Calculated properties

| crystal | symmetry | system | theory | remark | result |
|---|---|---|---|---|---|
| CuAl$_{2}$ | I4/mcm, #140 | yttrium incorporated on the copper sublattice, chemical potentials bounded by the elemental phases or spontaneous vacancy formation, competing compounds not considered | optB86b-vdW on r2SCAN geometries | not checked against measurements | solution energy (Cu-rich, Y from bulk Y) 2.01 eV; solution energy (Al-rich, Y from bulk Y) 1.53 eV |
| hydroxylated (-111) surface of monoclinic HfO$_{2}$ (2.3 terminal OH/nm², 2.3 bridging OH/nm², 2.3 H$_{2}$O/nm²) | - | Zr atom (in C6H18N3Zr; bonded to 3 N, and to 2 O of the surface) of the adsorbed product of the step O-H* + Zr(NMe2)4 → O-Zr(NMe2)3* + HNMe2, surface concentration Γ = 0.76 nm⁻² | r2SCAN ΔSCF on r2SCAN+rVV10 geometries | its lab check passed, but had no case like this; its calibration, in a metal, may not carry over; the product may have lower forms; less sure for a transition metal in a compound | core-level Zr 3d5/2 binding energy (from the vacuum level of the adsorbate-free surface, calibrated to one measured line) 185.92 eV |
| CaF$_{2}$ | Fm-3m, #225 | oxygen incorporated on the fluorine sublattice complexed with sodium incorporated on the calcium sublattice, Cs-symmetric defect, net charge +2 | r2SCAN meta-GGA | the structure may be metastable in r2SCAN; the structure changed as it relaxed | bond length O-F (the shortest at the defect, 72-site cell, one k-point) 1.413 Å; mean distance from Na to 4 F neighbours (for the defect's Na, 72-site cell, one k-point) 2.137 Å; net spin moment 0 μB |
| GaAl$_{3}$P$_{4}$ | P-43m, #215 | zirconium incorporated on the aluminum sublattice, chemically ordered alloy, elemental reservoirs (Δμ$_{i}$ = 0 for all species) | r2SCAN with HSE06 band edges | not checked against measurements | formation energy with Fermi level in mid gap 0.69 eV; most stable charge with Fermi level in mid gap 1 e |
| fluorine incorporated in place of oxygen in an amorphous oxide of In, Ga and Zn in the atomic ratio 1:3:2 | - | averaged over sites | HSE06 (relaxed in HSE06) + transition-state theory with r2SCAN prefactors | a learned potential made the glass; not checked against measurements; a lower hop is often missed; one hop doesn't show how mobile it is | log10 of the lowest-barrier hop's rate per second (charge +1, F moves to another place, at 100 °C) -9.3; log10 of the lowest-barrier hop's rate per second (charge +1, F moves to another place, at 250 °C) -3.0; log10 of the lowest-barrier hop's rate per second (charge +1, F moves to another place, at 400 °C) 0.5 |
| first intermediate along the water-hydrolysis pathway of the Si-Ge bond of Si(GeH$_{3}$)(OH)$_{2}$-GeH$_{3}$ (SiGe cluster) in aqueous solution | - | 6 further explicit waters, in pure water, associative path; at this point: adduct | B3LYP-D4/C-PCM | - | Si-Ge distance (bond to the leaving group) 2.483 Å |
| O-vacancy defect near the interface between HfO$_{2}$ and Ge(001) | - | HfO$_{2}$/Ge(001) interface 1 (upper Ge face), 2.4 Å into the a-HfO$_{2}$, site coordinated by 3 Hf | HSE06 hybrid DFT | one site in one model | net spin moment (charge state +2) 0.00 μB; shortest distance across the vacancy, Hf-Hf (charge state +2) 3.79 Å |
| HfZrO$_{4}$ | Pc, #7 | tantalum incorporated on the hafnium sublattice complexed with strontium incorporated on the hafnium sublattice, ordered phase of the alloy, minimum-energy defect configuration at each q | DD-r2SCAN | its two charges lie on unlike sites or axes; not checked against measurements | transition level above valence band (-1/-2) 5.40 eV; pressure coefficient of the transition level's height above the valence band (-1/-2) 19 meV/GPa; pressure coefficient of the transition level's depth below the conduction band (-1/-2) -6 meV/GPa |
| HCOOH* → COOH* + H* on Ru(0001) precovered with 1.3 hfac nm⁻² | - | 1.59 nm² cell, hfac: hexafluoroacetylacetonate | optB88-vdW//rev-vdW-DF2 | not checked against measurements; an adsorbed state may be short-lived | reaction energy (each species adsorbed separately) -0.40 eV |
| MoOF$_{4}$* dissociation to MoOF$_{3}$* + F* on Al/Mo(110) with 14.3 Al atoms/nm² | - | slab area 1.12 × 10⁻¹⁴ cm² per cell | harmonic transition-state theory on rev-vdW-DF2 | this method missed its lab check on clean surfaces' barriers; an adsorbed state may be short-lived; it may split as it lands; may be too fast, as any rise to the separated fragments isn't counted | log10 of the forward rate constant in s⁻¹ (200 °C) 10.5; log10 of the forward rate constant in s⁻¹ (300 °C) 10.9; log10 of the forward rate constant in s⁻¹ (400 °C) 11.2 |
| gaseous BH2 | - | name: boron dihydride | binary-encounter-Bethe (BEB) theory on G0W0 levels//ωB97X-D3(BJ) | not checked against measurements | electron energy at the peak of the ionization cross section 62 eV |
| gaseous SiH3(NEtMe) | - | name: (ethylmethylamino)silane | G0W0@ωB97X-D3(BJ)//ωB97X-D3(BJ) | not checked against measurements | binding energy of occupied level 11 (counted from the highest, with levels of like energy grouped) 20.1 eV; binding energy of occupied level 12 (counted from the highest, with levels of like energy grouped) 22.0 eV; binding energy of occupied level 13 (counted from the highest, with levels of like energy grouped) 24.1 eV; binding energy of occupied level 14 (counted from the highest, with levels of like energy grouped) 27.9 eV |
| (2×1)-reconstructed Si$_{0.5}$Ge$_{0.5}$(100) surface with each dimer atom terminated by one chlorine atom | - | etch step (*Si)2SiCl2 + HCl(g) → (*Si)SiCl3 + *SiH (HCl breaking the Si-Si back bond; once the site has reacted with 1 HCl), initial d(Si–Cl) = 2.06 and 2.07 Å, d(Si–Si) = 2.36 and 2.38 Å at the reacting Si, 2.38 Å bond cleaved, 1.22 nm² supercell | transition-state theory on rev-vdW-DF2//r2SCAN+rVV10 | r2SCAN+rVV10 missed its lab check on barriers; includes the strain of a crowded layer; one random arrangement of the alloy; other bonds change too | log10 of the rate of crossing the barrier in s⁻¹ (from the gas at 1 Torr, per free site, 25 °C) -19.3; log10 of the rate of crossing the barrier in s⁻¹ (from the gas at 1 Torr, per free site, 250 °C) -10.0; log10 of the rate of crossing the barrier in s⁻¹ (from the gas at 1 Torr, per free site, 600 °C) -4.9; log10 of the rate constant of crossing the barrier in s⁻¹ (from the adsorbed state, 25 °C) -13.7; log10 of the rate constant of crossing the barrier in s⁻¹ (from the adsorbed state, 250 °C) -3.5 |
| Ni$_{5}$Al$_{3}$ | Cmmm, #65 | O at a vacancy of Ni near Ni on Al's site, replacing one 2b Al atom, with the a axis shorter than b | RPBE | not checked against measurements; probably only metastable against splitting into two defects; it's magnetic in only some functionals | formation energy relative to that of off-center O on Al's site, at the 2b Al site -0.52 eV |
| diffusion of the W self-interstitial along the coincidence interface of tetragonal WSi2(110) with Ta-terminated WC-type TaN(0001) | - | matched at 4:9 surface cells, rotated by 0.2°, TaN strained by 3.1% and 2.3% | DFT (PBEsol) | the same calculation in r2SCAN missed its lab check; an idealized interface; may depend on the cell's width; the defect's lowest form includes an antisite, and might come apart; a path might leave an antisite behind | migration barrier (along [-111]) 3.09 eV; migration barrier (in the plane, perpendicular to [-111]) 3.09 eV; migration barrier in the easiest direction minus the bulk's 1.51 eV; migration barrier in the easiest direction minus the bulk's, plus the segregation energy -3.03 eV |
| P at the Σ11 (332)[1-10] symmetric tilt grain boundary in fcc Cu | - | areal solute density 0.83 atoms/nm² | r2SCAN meta-GGA | this method missed its lab check | segregation energy from its most stable site in bulk Cu (negative if bound) (most stable site) -0.57 eV |
| additional silver atom in an amorphous SiOCN matrix containing 11% hydrogen | - | q = +1, E$_{F}$ = E$_{g}$/2 above the VBM, average of the lowest-energy sites of all cells | r2SCAN+rVV10 on r2SCAN geometries | not checked against measurements; the glass is a bond-switching model | solution energy (against bulk Ag) 1.89 eV; solution energy (against a free Ag atom) -1.28 eV |
| reaction Ir(C2H4)2(acac)* + H* → Ir(C2H4)2* + Hacac* on Ir(100) | - | Hacac: acetylacetone (enol), acac: acetylacetonate | r2SCAN+rVV10//rev-vdW-DF2 | the same calculation in rev-vdW-DF2 missed its lab check; the saddle is only one stage's, and another may be higher; DFT didn't follow the whole path; an earlier saddle may be higher | activation barrier from the separately adsorbed reactants 1.03 eV |
| OH/H$_{2}$O-terminated AlN(0001) (3:1, one adsorbate on each top Al atom) | - | Si atom (bonded to 2 H and 2 Cl, and to O of the surface) of intact adsorbed SiH2Cl2, surface concentration Γ = 1.00 nm⁻² | HSE06 ΔSCF on r2SCAN+rVV10 geometries | its lab check passed, but had no case like this; the slab has an unscreened polarization field; the surface is metastable, as it has a lower form; the slab's own field lowers the top's lines by roughly 0.55 eV against the substrate's; at best metastable, as a reacted form is lower; a bond of the surface opens | core-level Si 2p3/2 binding energy (from the vacuum level of the adsorbate-free surface, calibrated to one measured line) 106.43 eV |
| argutite (GeO$_{2}$) | - | technetium incorporated on the germanium sublattice, charge +2, spin 1/2, about D2h symmetry, nucleus: O with 3 Ge at 1.87 to 1.92 Å, 4.4 Å from the atom with the most spin, mean of 8 alike | r2SCAN on HSE06 geometries | in a test radical the isotropic part was over 25% off the all-electron value | isotropic ¹⁷O hyperfine coupling a -0.69 MHz; axial ¹⁷O hyperfine coupling b (A∥ = a + 2b) -0.54 MHz |
| P-4m2 GaAlAs$_{2}$ with 3.4×10²⁰ Zn atoms/cm³ occupying 3.12% of the Al positions | - | ordered alloy, periodically repeated neutral dopants, lattice constants fixed at the undoped r2SCAN values, no SOC | r2SCAN meta-GGA | not checked against measurements | shift of the valence band edge on doping (aligned at the host's cores) 0.066 eV; spectral weight kept by the valence band edge 93 %; share of the valence band edge on Zn 1.9 %; shift of the conduction band edge on doping (aligned at the host's cores) 0.022 eV; spectral weight kept by the conduction band edge 99 %; share of the conduction band edge on Zn 0.1 % |
| a-InGaZnO (In:Ga:Zn = 5:1:6) | - | Zn atom (bonded to 4 O; to 5 O without the defect; 2.62 Å from the defect) at interstitial H (charge -1; as H on metal; nearest metals Zn at 1.6 Å, In at 2.0 Å, Zn at 2.4 Å, Zn at 2.6 Å and Zn at 3.2 Å) | r2SCAN meta-GGA | not checked against measurements; a learned potential made the glass; usually not the lowest form at this charge; includes a lasting rearrangement of the glass; without the cell's charged background, about 0.2 eV higher per unit of positive charge; with the core hole its sign may differ | initial-state Zn 1s binding-energy shift (relative to its element's mean in the defect-free film) -0.17 eV; initial-state Zn 1s binding-energy shift (relative to the same atom without the defect) 0.21 eV |
| 4H-SiC(000-1) surface with every top-layer C capped by one H, after 12.2 H per nm² are exchanged for Br | - | reaction H(surface) + HBr(g) → Br(surface) + H2(g), periodic surface cell, 0.98 nm² in area | rev-vdW-DF2//r2SCAN+rVV10 | r2SCAN+rVV10 missed its lab check on metals; a rebuilt layer, which a real surface needn't reach; on the hexagonally stacked one of this polytype's two terraces | mean reaction energy (from zero up to this coverage) 1.23 eV; mean reaction energy (from 9.2 per nm² up to this coverage) 1.49 eV |
| polar o-Hf$_{0.5}$Zr$_{0.5}$O$_{2}$ with 6.25% of the cations replaced by Ba and 3.12% of the O sites left vacant as compensation | - | biaxially strained (-2%) (001) film, single Hf$_{15}$Zr$_{15}$Ba$_{2}$O$_{62}$ SQS, coherent polarization reversal, O-crossing path through Pbcm (cation planes traversed) | DFT (PBEsol) | not checked against measurements | switching barrier 114.6 meV per formula unit; energy of the reversed state relative to the start, with the dopants left in place -0.4 meV per formula unit; spontaneous polarization (half the charge switched along c) 58.6 μC/cm² |